Cs2MnBr4 in I4/mmm, no. 139 by HISS (remark: not the ground state) -> incompressibility 17 GPa
GeSb2S4 in R3m, no. 160 by r²SCAN+rVV10 -> calculated E_gap 0.23 eV
Mo2NiCo in P4/mmm, no. 123 by DFT (r2SCAN) (remark: doubtful) -> near-Fermi-level density of states (DOS, window half-width ≈ 0.2 eV) 0.843 states/eV per atom, ⟨v_F⟩ 3.329 10⁵ m/s, G_VRH 116.5 GPa, E_Hill 305.0 GPa, c11 352.7 GPa, c12 265.7 GPa
MgCdGe in F-43m, no. 216 by DFT-PBEsol -> formation energy -0.11 eV/atom